At the r²SCAN+U+rVV10 level, CsMo3Cl7 (P-31c, No. 163) shows a bulk modulus B0 of 17 GPa.
According to r²SCAN+rVV10, BaCu2BiSb (P4/nmm, No. 129) has a bulk modulus B0 of 63 GPa.
At the r²SCAN+rVV10 level, MgSn(BO3)2 (R-3) shows a bulk modulus B0 of 159 GPa.
At the r²SCAN+rVV10 level, CaMg4Zn2 (P42/mnm, No. 136) shows a bulk modulus B0 of 43 GPa.
According to DFT-r2SCAN, Sr2CdAs2 (Cmc21, No. 36) has a bulk modulus B0 of 43 GPa.
At the DFT-r2SCAN level, Y4Ni4Ga (C2/m, No. 12) shows a bulk modulus B0 of 89 GPa.
At the DFT-r2SCAN level, pyrochlore Lu2Sn2O7 shows a bulk modulus B0 of 192 GPa.
At the DFT-PBEsol level, CaCu3Ru4O12 (Im-3) shows a bulk modulus B0 of 247 GPa.
At the DFT-r2SCAN level, wurtzite LiCl shows a bulk modulus B0 of 26 GPa. In experiments on LiCl (rocksalt, Fm-3m), the bulk modulus is 29.8 GPa (293 K).
According to DFT-r2SCAN, CoCr2Se4 (C2/m, No. 12) has a bulk modulus B0 of 67 GPa.
At the DFT-r2SCAN level, BaSrAlTaO6 (F-43m, No. 216) shows a bulk modulus B0 of 183 GPa.
At the r²SCAN+rVV10 level, Sm2Au2Cd (P4/mbm) shows a bulk modulus B0 of 87 GPa.
According to r²SCAN+U, Ni2CrO2(BO3) (Pbam) has a bulk modulus B0 of 199 GPa.
According to DFT-r2SCAN, Si2Te (Cmcm, No. 63) has a bulk modulus B0 of 29 GPa.
According to DFT-r2SCAN, MgHf3N4 (Pm-3m, No. 221) has a bulk modulus B0 of 259 GPa.
According to DFT-r2SCAN, FeGaAl (Pmmm, No. 47) has a bulk modulus B0 of 110 GPa.
According to DFT-r2SCAN, SmNiSi3 (I4mm) has a bulk modulus B0 of 122 GPa.
According to r²SCAN+rVV10, Y3GaTe2 (Immm) has a bulk modulus B0 of 63 GPa.
According to r²SCAN+rVV10, Ba2SrUO6 (P21/c, No. 14) has a bulk modulus B0 of 102 GPa.
At the DFT-r2SCAN level, LuFe2Co (R-3m) shows a bulk modulus B0 of 129 GPa.
According to DFT-r2SCAN, La3BeAlS7 (P63) has a bulk modulus B0 of 58 GPa.
At the DFT-r2SCAN level, SrSbF5 (Pbcm, No. 57) shows a bulk modulus B0 of 44 GPa.
According to r²SCAN+rVV10, Gd2Ni2Al (Immm, No. 71) has a bulk modulus B0 of 94 GPa.
According to DFT-r2SCAN, Hf15Ge16Bi (Cm, No. 8) has a bulk modulus B0 of 127 GPa.
At the r²SCAN+U level, MgVO2 (R-3m, No. 166) shows a bulk modulus B0 of 175 GPa.
At the r²SCAN+rVV10 level, SrS2 (I4/mcm, No. 140) shows a bulk modulus B0 of 56 GPa.
According to r²SCAN+rVV10, YNbB4 (P6/mmm, No. 191) has a bulk modulus B0 of 227 GPa.
According to DFT-r2SCAN, MnVO4 (C2/c, No. 15) has a bulk modulus B0 of 74 GPa.
At the r²SCAN+rVV10 level, Pd2Se3 (R-3m, No. 166) shows a bulk modulus B0 of 67 GPa.
According to DFT-r2SCAN, Zr4Sb2O11 (C2/c, No. 15) has a bulk modulus B0 of 103 GPa.
According to DFT-r2SCAN, BaZnIn3 (I4mm, No. 107) has a bulk modulus B0 of 44 GPa.
At the DFT-r2SCAN level, Hf7SnO16 (P1) shows a bulk modulus B0 of 201 GPa.